Within r²SCAN, beta-quartz SiO2 (+2% biaxial strain in the (10-10) plane, other dimensions held) is found to have a mean distance to the nearest neighbour of 1.624 Å, a shortest distance from Si to its first shell of neighbours of 1.623 Å and a longest distance from Si to its first shell of neighbours of 1.627 Å.